DFT results

r2SCAN+rVV10 predicts that clean GaP(110) with adsorbed O2 (molecular adsorption, coverage 0.80 nm⁻²) (remark: at best metastable, as a reacted form is lower in r2SCAN+rVV10) has a distortion energy of the surface on adsorption of 1.16 eV, an adsorbate distortion energy of 1.73 eV, an interaction energy of adsorbate and substrate frozen in their adsorbed geometries of -3.69 eV, a non-local van der Waals contribution to the adsorption energy of -0.14 eV, a change in vibrational zero-point energy (ZPE) due to adsorption of 0.04 eV and a maximum adsorbate vibrational wavenumber (harmonic approximation) of 751 cm⁻¹.
ωB97M-V//r2SCAN+rVV10 gives the reaction Sn* + 4 F* + 4 SiI4(g) → Sn vacancy + SnI4(g) + 4 SiFI3(g) at a top Sn atom (originally bonded to 6 F) on SnF4 surface with (001) orientation (1.65 nm^2 surface supercell) (remark: r2SCAN+rVV10 missed its lab check on which materials etch) a net reaction energy per atom removed of -0.59 eV.
HISS gives the (Mg_Hf–Va_O) defect complex in m-HfO2 (on O bonded to 4 Hf at 2.20 Å on average, magnetization 1 μB per cell at charge -1 and 0 μB per cell at charge -2, not the lowest-energy form at charge -1) (remark: this method missed its lab check) a (−/2−) level relative to the valence band maximum of 4.99 eV and a (−/2−) level's depth below the conduction band minimum of 1.59 eV.
r2SCAN+rVV10 gives a surface Ru atom (bonded to 9 Ru, and to C of the adsorbate; level with the adsorbate-free surface's top heavy atom) beside intact adsorbed ZrCp(NMe2)3 on bare Ru(0001) (coverage 0.99 per nm²) (remark: partly dissociated, with a bond stretched by over 18%) a shortest Ru-Ru bond distance of 2.57 Å, a longest Ru-Ru bond distance of 2.74 Å and a substrate–adsorbate bond distance d(Ru–C) of 2.52 Å.
HSE06 (partly with r2SCAN force constants) + T-matrix and Boltzmann transport predicts that Mn on In's site in bixbyite In2O3 (Ia-3) (C2-symmetric In site, charge +1, 3 unpaired electrons, no free-carrier scattering, 1e20 defects/cm³) (remark: the same calculation in r2SCAN missed its lab check on dopants that give free carriers; leaves out scattering by the defect's spin or reorientation) has a mean inverse phonon lifetime at 0.5 THz from the defect mass difference alone of 0.0039 ns⁻¹, a mean inverse phonon lifetime at 1 THz from the defect mass difference alone of 0.060 ns⁻¹, a mean inverse phonon lifetime at 1.5 THz from the defect mass difference alone of 0.30 ns⁻¹, a mean inverse phonon lifetime at 2 THz from the defect mass difference alone of 0.94 ns⁻¹, a mean inverse phonon lifetime at 3 THz from the defect mass difference alone of 5.4 ns⁻¹ and a mean inverse phonon lifetime at 4 THz from the defect mass difference alone of 22 ns⁻¹.
r²SCAN predicts that an interface-adjacent O vacancy for o-HfO2(100) on a-Al2O3 (layer: amorphous Al2O3, distance from interface 2: 3.9 Å, bonded atoms: 3 Al) (remark: one site in one model; a nearby site is lower; a lower state of another sort isn't counted; includes a wider rearrangement of the stack; not converged with the cell's size; a lower structure may be missing; the same calculation in HSE06 missed its lab check) has a U_eff = E(q+1) + E(q−1) − 2E(q) at q = +1 of -1.10 eV.
LC-ωPBE-D3(BJ)/SMD//B3LYP-D4 gives H3PO4-induced splitting of Si(CH3)2(NH2)-NHSiH3 (SiCN model cluster) at its Si–N bond with H3O⁺ as co-reactant under aqueous conditions (reactants plus 3 explicit H2O, preformed etchant complex conc. 1 M, associative mechanism) (remark: this method missed its lab check; the change with temperature is unreliable; the vibrations don't confirm a saddle; ωB97M-V's Si-N barriers are far below those from measured etch rates) a log10 of the reaction rate per bond in 1/s from the Eyring equation at 80 °C with the preassociated etchant complex at 1 M of 9.8 and a log10 of the reaction rate per bond in 1/s from the Eyring equation at 160 °C with the preassociated etchant complex at 1 M of 10.4.
RPBE//rev-vdW-DF2 gives SiH3CH3 adsorbed on the Si-terminated C54-TiSi2(111) surface precovered with 8.8 Si atoms/nm² (cell cross-section 1.36 nm^2) (remark: the same calculation in rev-vdW-DF2 missed its lab check on clean surfaces) an Ead (negative = bound) of 0.18 eV.
r2SCAN on HSE06 geometries predicts that the (Al_Si–N_O) defect complex in zircon-type ZrSiO4 (charge +3, spin 1/2, about C1 symmetry, nucleus: O with 1 Si at 1.63 Å and 2 Zr at 2.16 to 2.23 Å, 3.17 Å from the atom with the most spin) (remark: in a test radical the isotropic part was over 25% off the all-electron value) has a ¹⁷O Fermi contact term of -1.74 MHz and a ¹⁷O dipolar hyperfine coupling T (A∥ = a_iso + 2T) of -1.13 MHz.
HSE predicts that the (Y_Hf–Va_O) defect complex in hafnon (HfSiO4) (charge 0, spin 1/2, about Cs symmetry, nucleus: Hf with 8 O at 2.09 to 2.27 Å, 3.64 Å from the atom with the most spin) (remark: this charge is never the stable one; the isotropic part lacks core polarization) has a ¹⁷⁷Hf principal hyperfine coupling constant (smallest in magnitude) of 22.6 MHz, an intermediate-magnitude principal value of the ¹⁷⁷Hf hyperfine tensor of 22.7 MHz and a ¹⁷⁷Hf A-tensor eigenvalue of largest magnitude of 28.8 MHz.
r²SCAN gives a Ga atom (bonded to 4 O at 1.83 to 1.95 Å) in amorphous oxide of In and Ga in the atomic ratio 1:5 (pristine structure from quench run 7) (remark: such values missed their lab check; a learned potential made the glass) a ⁷¹Ga NMR quadrupolar coupling parameter C_Q of 25.9 MHz and a quadrupole asymmetry parameter η of 0.38.
RPBE//rev-vdW-DF2 predicts that the reaction SiH3CH3* → SiH2CH3* + H* on Si-terminated IrSi(011) (axes b < a < c) precovered with 5.1 F per nm² (1.57 nm² cell) has an ETS − E(separately adsorbed products) of 1.55 eV.
r2SCAN+rVV10 on rev-vdW-DF2 geometries predicts that an ordered monolayer of the carboxylic acid C12H22O2 (R-COOH → RCOO* + H*, R = undec-10-enyl, H* on a surface anion) on uncovered (10-10) surface of hexagonal wurtzite-type ZnO (molecular coverage 2.98 nm⁻², 1 per periodic cell) (remark: this kind of calculation missed its lab check; such changes were mostly too negative) has a surface-dipole contribution to the work function change on coating (vacuum-level step, no band bending) of -0.49 eV.
LAK on r2SCAN geometries predicts that an In atom (bonded to 6 O; to 5 O without the defect; 3.48 Å from the defect) at an O vacancy (charge +2; the missing O was bonded to 3 In and 1 Zn; nearest metals In at 2.0 Å, Zn at 2.3 Å, In at 2.4 Å, In at 2.7 Å and In at 3.5 Å) in amorphous oxide of In and Zn in the atomic ratio 1:3 (remark: such values missed their lab check, which had only other elements; a learned potential made the glass; includes a lasting rearrangement of the glass) has a C_Q (e²qQ/h) of ¹¹⁵In of -232 MHz.
ωB97M-V//ωB97X-D3(BJ) predicts that the product complex of the gas-phase ligand exchange IrH2F4 + AlH3 → IrH3F3 + AlH2F (doublet) (remark: not checked against measurements; a species has a lower, rearranged form; strong spin-orbit coupling is left out) has a ΔH_298 with respect to the isolated reactants of -521.2 kJ mol⁻¹.
rev-vdW-DF2 predicts that the band of the up-and-down vibration of H bonded to three Rh (one mode per cell) at the reacting site before the step F* + H* → HF (earlier: HF dissociates at a bond to H) on bare Rh(111) surface (supercell cross-section 1.0 nm²) (remark: such values missed their lab check in r2SCAN+rVV10) has a ν̃_harm of 1112 cm⁻¹.
r²SCAN predicts that zinc sulfide (ZnS) (No. 186) (wurtzite-type, sheared along [1-100] on (0001) with the remaining stresses relaxed to zero) has a strain normal to the shear plane at 21% shear strain of -0.3 %, a strain normal to the shear plane at 24.5% shear strain of -0.5 %, a strain normal to the shear plane at 28% shear strain of -0.8 %, a strain normal to the shear plane at 30.2% shear strain of -0.9 %, a strain normal to the shear plane at 31.5% shear strain of -1.1 % and a strain normal to the shear plane at 33.2% shear strain of -1.2 %.
HSE06 on r2SCAN geometries predicts that an O atom (bonded to 1 In, 1 Ga and 2 Zn; 2.50 Å from the defect) at an O vacancy with one H 3.7 Å away (charge -1; as H on metal; the missing O was bonded to 1 Ga and 3 Zn; the metals nearest to the vacant site are Ga at 1.3 Å, Ga at 1.7 Å, Zn at 2.3 Å, Zn at 3.3 Å and Zn at 3.4 Å) in non-crystalline In–Ga–Zn oxide with [In]:[Ga]:[Zn] = 1:3:6 (remark: such values missed their lab check; a learned potential made the glass; metals trap two of the electrons, and in HSE06 such forms are almost never as stable as charge +1; the sign means little, as η is near 1) has a C_Q (e²qQ/h) of ¹⁷O of -1.99 MHz.
LAK on r2SCAN geometries gives an O atom (bonded to 2 In and 1 Ga; to 2 In, 1 Ga and 1 Zn without the defect; 2.29 Å from the defect) at an O vacancy (charge +2; the missing O was bonded to 1 In and 2 Ga; nearest metals Ga at 2.1 Å, Ga at 2.2 Å, In at 2.8 Å, In at 3.4 Å and In at 3.5 Å) in amorphous In-Ga-Zn oxide (In:Ga:Zn = 3:1:1) (remark: such values missed their lab check; a learned potential made the glass) a C_Q (e²qQ/h) of ¹⁷O of 4.53 MHz.
transition-state theory on r2SCAN+rVV10 gives a single Ni adatom on Os(0001) (remark: this method missed its lab check on barriers) a k_hop per path along the easiest direction (T = 25 °C) of 1.8e+06 s⁻¹, a k_hop per path along the easiest direction (T = 100 °C) of 3.4e+07 s⁻¹, a k_hop per path along the easiest direction (T = 250 °C) of 9.4e+08 s⁻¹ and a k_hop per path along the easiest direction (T = 400 °C) of 6e+09 s⁻¹.
HSE06 on r2SCAN geometries gives a Zn atom (bonded to 4 O; 3.69 Å from the defect) at an O vacancy holding one H (charge +1; as H on metal; the missing O was bonded to 1 In, 1 Ga and 1 Zn; nearest metals Zn at 2.0 Å, Ga at 2.0 Å, In at 2.9 Å, Ga at 3.1 Å and Ga at 3.2 Å) in non-crystalline In–Ga–Zn oxide with [In]:[Ga]:[Zn] = 1:2:1 (remark: such values missed their lab check; a learned potential made the glass) a nuclear quadrupole coupling constant C_Q of ⁶⁷Zn of 45.4 MHz.
LAK with a full core hole on r2SCAN geometries gives an O atom (of a hydroxyl; neighbours In at 2.15 Å (which has 5 O), In at 2.23 Å (5 O), In at 2.44 Å (6 O); H at 0.983 Å; 0.98 Å from the defect) at interstitial H (charge +1; as a hydroxyl; nearest metals In at 2.6 Å, In at 2.8 Å, In at 2.9 Å, In at 2.9 Å and In at 3.1 Å) in amorphous oxide of In and Zn in the atomic ratio 5:1 (spectral broadening 1 eV, measured ZnO peak used as the energy calibration standard) (remark: such values missed their lab check; a learned potential made the glass) an oxygen K-edge XAS onset (0.25 Mb cross-section threshold) of 533.35 eV, an intensity-weighted mean energy of the O K-edge absorption (528–548 eV) of 539.27 eV, an oxygen K-edge absorption peak energy (1st of 3 peaks) of 535.7 eV, a position of the 2nd of 3 oxygen K-edge absorption peaks of 538.8 eV and an O K-edge absorption peak energy (3rd of 3 peaks) of 546.2 eV.
r2SCAN on HSE06 geometries gives the (Si_As–Va_As) defect complex in ZB GaAs (charge -1, spin 1/2, about C1 symmetry, nucleus: Ga with 3 As at 2.50 to 2.62 Å and 1 Ga at 2.90 Å, 3.58 Å from the atom with the most spin) (remark: this charge is never the stable one) a Voronoi spin population of the atom of 0.040 electrons.
LAK on r2SCAN geometries gives a Ga atom (bonded to 4 O; 3.85 Å from the defect) at an O vacancy holding one H (charge +1; as H on metal; the missing O was bonded to 3 Ga; nearest metals Ga at 1.9 Å, Ga at 1.9 Å, Ga at 2.2 Å, Ga at 3.2 Å and Ga at 3.4 Å) in amorphous-phase Ga2O3 (remark: such values missed their lab check; a learned potential made the glass; the sign means little, as η is near 1) a ⁷¹Ga NMR quadrupolar coupling parameter C_Q of -16.4 MHz.
r2SCAN with half a core hole predicts that an O atom (neighbours Zn at 1.86 Å (which has 3 O), Ga at 1.90 Å (4 O), Ga at 1.90 Å (4 O); 3.92 Å from the defect) at an O vacancy (charge +2; the missing O was bonded to 2 Ga and 1 Zn; nearest metals Ga at 2.0 Å, Ga at 2.3 Å, Zn at 2.5 Å, Ga at 3.1 Å and Ga at 3.4 Å) in amorphous oxide of Ga and Zn in the atomic ratio 2:1 (spectral broadening 1 eV, measured ZnO peak used as the energy calibration standard) (remark: not checked against measurements; a learned potential made the glass; includes a lasting rearrangement of the glass) has an O K-edge XAS cross section at the maximum of the sole peak of 1.19 Mb.
r²SCAN gives an O vacancy in the near-interface region of SiO2 on polar-face GaN (1.1 Å into the amorphous SiO2 from interface 2, the N face, (000-1), of GaN against SiO2, total charge 0, reaction: Si-Si + H2 → Si-H + H-Si) (remark: one path at one site in one model; only H's modes are counted; not checked against measurements) a zero-point vibrational energy (ZPVE) correction to the forward barrier height, with H of 0.051 eV, a zero-point energy contribution to the forward reaction barrier for deuterium of 0.036 eV, a zero-point correction to the reverse barrier with hydrogen of -0.117 eV, a zero-point correction to the reverse barrier with deuterium of -0.083 eV, a ZPE correction to ΔE_rxn with ordinary hydrogen (protium) of 0.168 eV and a zero-point energy correction to the reaction energy, with deuterium of 0.119 eV.
r2SCAN on HSE06 geometries predicts that the S_Si defect in zinc-blende SiGe (an ordered alloy, charge +1, spin 1/2, about Td symmetry, nucleus: Ge with 4 Si at 2.40 Å, 6.69 Å from the atom with the most spin, mean of 12 alike) (remark: the isotropic part lacks core polarization) has an isotropic component of the germanium-73 hyperfine tensor of -2.95 MHz and a ⁷³Ge dipolar hyperfine constant T (A∥ = a_iso + 2T) of -0.01 MHz.
HISS gives the Co_Y defect in cubic Y2O3 (No. 206) (on Y bonded to 6 O at 2.28 Å on average, magnetization 3 μB per cell at charge -1 and 2 μB per cell at charge -2, not the lowest-energy form at charge -1) (remark: such values missed their lab check) a vertical photoionisation energy for electron release from charge state -2 of 2.27 eV.
rev-vdW-DF2//r2SCAN+rVV10 predicts that the reaction N-Zr(NEtMe)3* + NH3 → N-Zr(NH2)(NEtMe)2* + HNEtMe (co-reactant's ligand exchange; following N-H* + Zr(NEtMe)4 → N-Zr(NEtMe)3* + HNEtMe; the grafted Zr is bonded to one NH and one NH2 of the surface) on beta-Si3N4 (0001) surface, 6.0 NH2/nm² + 6.0 NH/nm² (periodic surface cell, 1.50 nm²) (remark: r2SCAN+rVV10 missed its lab check on barriers) has an activation barrier from the adsorbed state of 0.88 eV, an apparent activation energy (TS relative to the separated reactants) of 0.26 eV and an Eb,rev referenced to the adsorbed products of 0.23 eV.
r2SCAN+rVV10 on rescaled rev-vdW-DF2 geometries gives inward migration of atomic fluorine at the (110) surface of tungsten (F overlayer of areal density 10.5 nm⁻² (6 atoms per cell), most weakly held atom penetrating from its optimal site on the surface to its optimal site no more than 2.15 Å beneath it, remainder left adsorbed) (remark: not checked against measurements; the saddle leads to a state with another adatom moved) an overall barrier height excluding zero-point energy of 5.39 eV.
HISS gives Ti_In near the a-HfO2/a-In3GaZn2O8 interface (0.9 Å into the amorphous In3GaZn2O8 from interface 2, at a site bonded to 6 O, Fermi level at the VBM of amorphous In3GaZn2O8, against hcp Ti and tetragonal In) (remark: one site in one model; a hybrid's energy for a metal is a doubtful reference; not checked against measurements) a formation energy of the defect with charge q = +1 of -7.31 eV and a formation energy of the defect with charge q = 0 of -4.01 eV.
harmonic transition-state theory on RPBE//rev-vdW-DF2 gives the reaction Co(acac)3* → Co(CH3C(O)CHC(CH2)O)(acac)2* + H* on Si-terminated CoSi2(111) precovered with 16.1 Si per nm² (1.49 nm² cell, acac: acetylacetonate) (remark: may be too fast, as any rise to the separated fragments isn't counted) a log10 of the reaction probability per incident gas molecule at 300 °C of -37.4.